Within r2SCAN, a (110)-oriented Heusler ScNi2Al surface (ScNi2Al termination above ScNi2Al) is found to have a mean of the two principal surface stresses (tension positive) of 2.4 N/m. a (110)-oriented Pd surface (Fm-3m, no. 225) (Pd termination above Pd) was studied in r2SCAN, where its mean of the two principal surface stresses (tension positive) equals 1.3 N/m. Within r2SCAN, the (001) surface of LaCo2B2 (I4/mmm) (ending in half a plane of La over B) is found to have a mean of the two principal surface stresses (tension positive) of 1.7 N/m. Within r2SCAN, a (110)-oriented Pd3 Ti2 surface (Cmcm, no. 63) (Pd termination above Ti and Pd) is found to have a mean of the two principal surface stresses (tension positive) of 1.4 N/m. Within r2SCAN, the (331) surface of PbF2 (Fm-3m) (ending in F over Pb) is found to have a mean of the two principal surface stresses (tension positive) of 0.1 N/m. Within r2SCAN, a (10-10)-oriented anti-NiAs-type NbN surface (Nb termination above 2 N) is found to have a mean of the two principal surface stresses (tension positive) of 3.2 N/m. a (110)-oriented Al2 Eu3 P4 surface (C2/c, no. 15) (AlP termination above Eu) was studied in r2SCAN, where its mean of the two principal surface stresses (tension positive) equals 0.8 N/m. The (001) surface of BiAsS3 (Pnma) (ending in S over Bi) was studied in r²SCAN+rVV10, where its mean of the two principal surface stresses (tension positive) equals 0.2 N/m. Within r2SCAN, a (001)-oriented Ca3 Ga4 surface (Immm, no. 71) (Ca termination above Ga) is found to have a mean of the two principal surface stresses (tension positive) of 1.1 N/m. The (110) surface of Pd5Ge (C2/m) (ending in Pd over Pd and Ge) was studied in r2SCAN, where its mean of the two principal surface stresses (tension positive) equals 2.3 N/m. Within r2SCAN, a (111)-oriented Al1 Co2 Zr1 surface (Fm-3m, no. 225) (a half layer of Zr termination above Co) is found to have a mean of the two principal surface stresses (tension positive) of 2.8 N/m. a (001)-oriented Ag5 Bi1 O4 surface (P21/c, no. 14) (Ag termination above O) was studied in r2SCAN, where its mean of the two principal surface stresses (tension positive) equals -0.3 N/m. Within r2SCAN, the (110) surface of EuPdH3 (Pm-3m) (ending in half a plane of H over EuPdH) is found to have a mean of the two principal surface stresses (tension positive) of 0.9 N/m. Within r2SCAN, a (011)-oriented B7 Mg1 surface (Imma, no. 74) (2 B termination above MgB2) is found to have a mean of the two principal surface stresses (tension positive) of 1.7 N/m. a (101)-oriented Ge1 Mg1 Ni1 surface (Pnma, no. 62) (Mg2Ge termination above Ni) was studied in r2SCAN, where its mean of the two principal surface stresses (tension positive) equals 0.5 N/m. a (201)-oriented As1 Ga2 Rh5 surface (Pbam, no. 55) (RhGa termination above Rh) was studied in r2SCAN, where its mean of the two principal surface stresses (tension positive) equals 3.1 N/m.